r2SCAN molecular dynamics gives one impact of a neutral 35 eV Ar atom on a-Al2O3 with F (reconstructed) (polar angle 0°, aim offset 0.1 Å from the middle of the largest open gap between the top atoms, incoming line 0.39 Å from Al (1.4 Å below top) and 1.55 Å from O (0.9 Å below top), 0 K substrate) (remark: one trajectory, not a mean; a learned potential made the glass) a maximum F recoil energy in the slab of 0.38 eV.